Computed values

According to r²SCAN, Al6Ga2La [P4/mmm] has a Ga quadrupolar coupling constant C_Q (absolute value) of 8.33 MHz and a highest Ga NQR frequency of 4.16 MHz.
According to r²SCAN, Co2YbGe2 [I4/mmm] has a Ge quadrupolar coupling constant C_Q (absolute value) of 34.4 MHz and a highest Ge NQR frequency of 5.73 MHz.
At the r²SCAN+rVV10 level, C18H12F4MnN2O6 [P-1] shows a Mn quadrupolar coupling constant C_Q (absolute value) of 11.7 MHz and a highest Mn NQR frequency of 3.20 MHz.
According to r²SCAN, ZnAuHf [P-62m] has a Zn quadrupolar coupling constant C_Q (absolute value) of 6.56 MHz and a highest Zn NQR frequency of 1.75 MHz.
At the r²SCAN level, ZnPdCa [C2/m] shows a Pd quadrupolar coupling constant C_Q (absolute value) of 98.3 MHz, a highest Pd NQR frequency of 26.9 MHz, a zz component of the Zn electric-field-gradient tensor in its principal axis system of -2.58 ×10²¹ V/m², an EFG asymmetry parameter η at the Zn site of 0.85, a Zn quadrupolar coupling constant C_Q (absolute value) of 7.60 MHz and a highest Zn NQR frequency of 2.06 MHz.
According to r²SCAN+U, CrMgAs2O7 [P21/c] has a Cr quadrupolar coupling constant C_Q (absolute value) of 11.7 MHz and a highest Cr NQR frequency of 6.36 MHz.
At the r²SCAN level, CoCa6N5 [P63/mcm] shows a Co quadrupolar coupling constant C_Q (absolute value) of 136 MHz and a highest Co NQR frequency of 29.2 MHz.
At the r²SCAN level, HfMgSc2 [P4/mmm] shows a Mg quadrupolar coupling constant C_Q (absolute value) of 1.54 MHz, a highest Mg NQR frequency of 0.462 MHz, a zz component of the Hf electric-field-gradient tensor in its principal axis system of 10.8 ×10²¹ V/m², an EFG asymmetry parameter η at the Hf site of 0.00, a Hf quadrupolar coupling constant C_Q (absolute value) of 879 MHz and a highest Hf NQR frequency of 188 MHz.
According to r²SCAN, Al2GaCuRh2Hf3 [Amm2] has an Al quadrupolar coupling constant C_Q (absolute value) of 5.97 MHz and a highest Al NQR frequency of 1.59 MHz.
According to r²SCAN, AlGa2V [I-4m2] has an Al quadrupolar coupling constant C_Q (absolute value) of 3.40 MHz and a highest Al NQR frequency of 1.02 MHz.
At the r²SCAN level, AlNiMgLa [Amm2] shows an Al quadrupolar coupling constant C_Q (absolute value) of 4.22 MHz and a highest Al NQR frequency of 1.21 MHz.
According to r²SCAN, MgLi2SiSe4 [Pmn21] has a Mg quadrupolar coupling constant C_Q (absolute value) of 1.88 MHz, a highest Mg NQR frequency of 0.556 MHz, a zz component of the Si electric-field-gradient tensor in its principal axis system of 0.153 ×10²¹ V/m² and an EFG asymmetry parameter η at the Si site of 0.56.